Calculated properties

| formula | space group | theory | result |
|---|---|---|---|
| HfMoRhTi | F4̄3m, #216 | r2SCAN | states at Fermi level with spin-orbit coupling 0.79 per eV per atom |
| OSe₂Y₂ | Pnma, #62 | r2SCAN | nearest neighbours (Y–O) 2.23 Å; nearest neighbours (Y–Se) 2.79 Å |
| Ag₂CmO₄ | C2/c, #15 | r2SCAN | energy of formation -1.41 eV/atom |
| KBa4Ti5O14F | P4/mmm | r2SCAN | electrons per atom (filled shells, O 2p) 5.1; band centre from the valence band top (filled shells, O 2p) -2.57 eV; electrons per atom (filled shells, F 2p) 5.7; band centre from the valence band top (filled shells, F 2p) -4.78 eV |
| C₁₀H₁₀CuN₂O₆P₂ | P1̄, #2 | r2SCAN+rVV10 | electron mass (along a) 8.7 m_e; electron mass (at 11° from [01−1]) 42 m_e |
| Ga3Al5 | Cmmm | r2SCAN | electrons per atom (filled shells, Ga 4s) 1.2; band centre from the Fermi level (filled shells, Ga 4s) -5.75 eV; electrons per atom (filled shells, Ga 4p) 2.1; band centre from the Fermi level (filled shells, Ga 4p) -4.48 eV; electrons per atom (filled shells, Al 3p) 1.9; band centre from the Fermi level (filled shells, Al 3p) -4.79 eV |
| In₄Zn₃ | P6/mmm, #191 | r2SCAN | reflectance (450 nm) 88 %; reflectance (550 nm) 88 %; reflectance (633 nm) 87 %; reflectance (650 nm) 86 % |
| Ni₂SbSnTi₂ | R3m, #160 | r2SCAN | resistivity times mean free path along worst axis 21.1 ×10⁻¹⁶ Ω m² |